We ran DFT-PBE on SrFeNO2 (space group P4/mmm) (+1% biaxial strain in the (001) plane) and found that its volume is 11.7 Å³ per atom.
When Ba2RuTaO6 (space group Fm-3m) is calculated with DFT-PBEsol, the magnetic moment is 0.10 μB per atom.
When WSO6 (space group P4mm) is calculated with PW91, the volume is 12.9 Å³ per atom.
We ran DFT-PBEsol on monoclinic Fe$_7$Co$_5$Ni$_2$ (space group P2/m, #10) (-2% uniaxial strain along [001]) and found that its longest distance from Ni to its first shell of neighbours is 2.830 Å and its mean transverse strain is 0.898 %.
When tetragonal BaCaTi$_2$O$_6$ (space group P4/mmm, #123) (+4.5% biaxial strain in the (110) plane) is calculated with rigid-ion Morse (force field), the energy relative to the unstrained cell is 48.63 meV/atom and the mean in-plane stress, positive in tension is 13.27 GPa.
We ran DFT-PBE on orthorhombic NbWMo$_2$ (space group Cmm2, #35) (+1.5% uniaxial strain along [100]) and found that its volume is 16.5 Å³ per atom.
We ran DFT-PBE on trigonal K$_2$Sn$_2$AsSb (space group P3m1, #156) (-1% uniaxial strain along [1-100]) (remark: doubtful: the gap is so narrow that the bands may be inverted) and found that its hole mass (harmonic mean over directions) is 0.344 m_e.
We ran SevenNet-0 (machine-learned potential) on NaCl-type HfC (remark: without LO-TO splitting) and found that its highest zone-center phonon is 358 cm⁻¹.
We ran DFT (r2SCAN) on orthorhombic SnPbGe$_2$ (space group Pmm2, #25) (remark: doubtful: it includes the strain energy of another functional's geometry) and found that its formation energy is 0.16 eV per atom.
We ran DFT-PBEsol on cubic AuAgCd$_2$ (space group Fm-3m, #225) (on the lattice of AuAgZn2) and found that its bulk modulus is 271 GPa.
We ran DFT-PBE on monoclinic HfNbO4 (space group No. 14) and found that its volume is 12.4 Å³ per atom.
We ran PET-OMat-S+D3(BJ) (machine-learned potential) on rhombohedral Li$_8$SnO$_6$ (space group R-3, #148) (remark: without LO-TO splitting) and found that its highest zone-center phonon is 665 cm⁻¹.
We ran PBE+D3(BJ) on SiO2 (space group P6222) (+1% biaxial strain in the (11-20) plane) (remark: doubtful) and found that its hole mass (harmonic mean over directions) is 2.725 m_e.
When ZrHf3O8 (space group P2/m) is calculated with MACE-MPA-0 (machine-learned potential), the volume is 12.9 Å³ per atom.
When orthorhombic Ba$_3$SrZr$_2$O$_8$ (space group Amm2, #38) is calculated with DFT-PBEsol, the computed smallest direct gap is 3.132 eV.
When orthorhombic SnSiO$_4$ (space group Cmmm, #65) (+3% shear strain between [010] and [100]) is calculated with DFT-PBE, the electron effective mass is 0.27 electron masses.
We ran HSE06@PBE on Li2ZrWO6 (space group R3) (-4.5% biaxial strain in the (0001) plane) and found that its computed band gap is 4.95 eV.
When orthorhombic MgCuP (space group Pnma, #62) (+4.5% shear strain between [100] and [001]) is calculated with DFT-PBEsol, the energy relative to the unstrained cell is 5.371 meV/atom and the shear stress is 2.633 GPa.
We ran DFT (LDA) on orthorhombic Ta$_5$NbN$_6$ (space group Pmm2, #25) and found that its computed band gap is 0.00 eV.
When trigonal CuScNF (space group P3m1, #156) is calculated with PET-MAD-S 1.6 (machine-learned potential), the volume is 14.5 Å³ per atom.
When orthorhombic IrNiSi$_2$ (space group Pmm2, #25) (+1% biaxial strain in the (001) plane) is calculated with optB88-vdW, the density of states within about 0.2 eV of the Fermi level is 0.287 states/eV per atom and the mean Fermi velocity is 5.430 10⁵ m/s.
We ran DFT-PBE on Mo6SbTe8 (space group R-3) and found that its formation energy is -0.13 eV per atom.
We ran DFT-PBE on tetragonal Sr$_2$RhO$_4$ (space group I4/mmm, #139) (at 15 GPa) and found that its magnetic moment is 0.00 μB per atom.
We ran DFT-PBEsol on monoclinic SnGe$_2$SiO$_8$ (space group P2/m, #10) and found that its lowest optical phonon at the zone centre (negative if imaginary) is 142.5 cm⁻¹, its mean electronic relative permittivity is 4.258 and its long-wavelength refractive index (mean over directions) is 2.063.